{"formula": "Al5GaAsP5", "sg": "R3", "xc": "B1WC", "remark": "doubtful: it includes the strain energy of another functional's geometry", "mixing energy relative to Ga6AsP5 and Al6AsP5 in the R3 structure [meV per atom]": 3.442}
{"formula": "Fe2Mn2Ni3Pd (110)", "sg": "P4/mmm, no. 123", "case": "3.7 Å thick film", "xc": "r2SCAN", "electronic DOS in a window of about ±0.2 eV centered on the Fermi energy [states/eV per atom]": 0.596, "degree of spin polarisation around E_F [%]": -56.98, "largest local magnetic moment (spin contribution) [Bohr magnetons]": 4.074}
{"formula": "Na2CrF4", "sg": "P21/c", "case": "(010) surface, 14.0 Å film", "xc": "HSE06", "electron affinity [eV]": 1.04}
{"formula": "GeO4Si", "sg": "P2221, no. 17", "case": "neutral Va_O defect (next to 2 Si), periodic cell with 24 atoms", "xc": "HSE06", "calculated widest band gap in the vicinity of the Fermi level [eV]": 5.599, "calculated E_LUMO − E_HOMO [eV]": 5.599}